Computed values

formula & space group & theory & result \\
\hline
monoclinic C$_{7}$H$_{4}$Cl$_{4}$FGaO & P2$_{1}$/m & r²SCAN+rVV10 & nearest-neighbour Ga–Cl distance 2.14 Å \\
triclinic Co5 O28 P8 & P$\bar{1}$ & r²SCAN+U & nearest-neighbour P–O distance 1.46 Å; nearest-neighbour Co–O distance 1.79 Å \\
rhombohedral Ag1 Cl6 Li2 Pu1 & R3 & r²SCAN & nearest-neighbour Li–Cl distance 2.48 Å; nearest-neighbour Ag–Cl distance 2.66 Å; nearest-neighbour Pu–Cl distance 2.72 Å \\
Mn3B & I-4 & r²SCAN & nearest-neighbour Mn–B distance 2.15 Å \\
monoclinic Br2 F6 K3 Os1 & C2/m & r²SCAN & nearest-neighbour Os–F distance 1.89 Å; nearest-neighbour K–F distance 2.81 Å; nearest-neighbour K–Br distance 3.12 Å \\
rhombohedral As1 C1 Cr2 & R$\bar{3}$m & r²SCAN & nearest-neighbour Cr–C distance 2.06 Å; nearest-neighbour Cr–As distance 2.59 Å \\
trigonal Br1 C1 Cl1 Tb2 & P3m1 & r²SCAN+rVV10 & nearest-neighbour Tb–C distance 2.54 Å; nearest-neighbour Tb–Cl distance 2.76 Å; nearest-neighbour Tb–Br distance 2.90 Å \\
orthorhombic Ce1 Li1 S4 Zr1 & Imma & r²SCAN & nearest-neighbour Li–S distance 2.46 Å; nearest-neighbour Zr–S distance 2.56 Å; nearest-neighbour Ce–S distance 2.81 Å \\